crystal & space group & system & theory & remark & result & experimental value \\
\hline
TiBiFe₂O₆ & R3 & - & DFT (PBEsol) & not the ground state & net magnetization 0.90 μB/atom & - \\
tetragonal NaPb & P4/mmm, No. 123 & (1 1 0) surface plane, 11.9 Å slab & PBE+SOC & - & work function Φ 2.57 eV & - \\
rock-salt NaBr & Fm-3m & - & SevenNet-l3i5 (machine-learned potential) & - & arithmetic mean of the Voigt and Reuss shear moduli 10.20 GPa; Hill-averaged Young's modulus 26.00 GPa; elastic tensor component C$_{11}$ 35.27 GPa; elastic tensor component C$_{12}$ 11.20 GPa; elastic tensor component C$_{44}$ 9.13 GPa; polycrystalline Poisson's ratio ν (Hill average) 0.275 & shear modulus 11.57 GPa (rock salt, 295 K, Hill average of single-crystal elastic constants, ultrasonic pulse), Young's modulus 29 GPa, C11 38.7 GPa (rock-salt, single crystal, 293 K), C12 10.13 GPa (NaCl type, single crystal, 298 K, adiabatic), C44 9.7 GPa (rock-salt, single crystal, 293 K), Poisson's ratio 0.26 (cubic, 293 K, polycrystal average from single-crystal data) \\
orthorhombic ZnGeN2 & Pna21 & (010) surface, 9.6 Å film & HSE06@PBE & - & conduction band minimum below the vacuum level 3.97 eV & - \\